First-principles data

crystal; symmetry; functional; result
Pd₃NiRu₄Si₄; No. 121; HSE06; net moment 0.45 μB/atom
Na₂FrAsSe₄; No. 121; PET-MAD-S 1.6 (machine-learned potential); bulk modulus 21 GPa